Computed values

Formula  Theory  Remark  Energy barrier measured from the isolated adsorbed reactants [eV]
MoH2* + H* → MoH* + H2* on Mo/Si-terminated tetragonal MoSi2(110)  r2SCAN+rVV10//rev-vdW-DF2  the same calculation in rev-vdW-DF2 missed its lab check; the saddle has no imaginary mode on a rigid slab  0.70
surface reaction ZrCl2* + H* → ZrCl* + HCl* on D0₂₃-structured ZrAl3(110) terminated by Al  RPBE//rev-vdW-DF2  a lower minimum lies just before the saddle  1.75
elementary step N2H4* + Br* → NH2NH* + HBr* on Hf/N-terminated HfN(100)  rev-vdW-DF2  this method missed its lab check; freeing the products takes more than this barrier; the path's real top is probably higher; probably too high; only an estimate, as no saddle converged; a reactant or product has no intact minimum  1.68
the reaction RuF2* + H* → RuF* + HF* on Al/Ru-terminated RuAl(110)  optB88-vdW//rev-vdW-DF2  the same calculation in rev-vdW-DF2 missed its lab check; the saddle is only one stage's, and another may be higher; DFT didn't follow the whole path  1.66
Rh(CH2CHCH2)3* + O* → Rh(CH2CHCH2)2(CH2CHCH)* + OH* step on the (100) surface of Rh  RPBE//rev-vdW-DF2  a bond is so stretched that an adsorbate may be little more than its pieces; the barrier may be far too high, as the path may not begin at the reactant's lowest pose  0.80
conversion of Al(C2H5)* + H* to Al* + C2H6* over Ni2Al3(10-11) with Al termination  r2SCAN+rVV10//rev-vdW-DF2  the same calculation in rev-vdW-DF2 missed its lab check  1.78
C2H4* + O* → CH2CH* + OH* step on the (100) surface of Ir  r2SCAN+rVV10//rev-vdW-DF2  the same calculation in rev-vdW-DF2 missed its lab check  0.89
the reaction NH3* + I* → NH2* + HI* on Si/Ti-terminated Ti5Si3(0001)  RPBE//rev-vdW-DF2  the program warned about an electronic state; the saddle has no imaginary mode on a rigid slab; the barrier may be too low, as DFT didn't follow the whole path; a much lower path may exist  2.44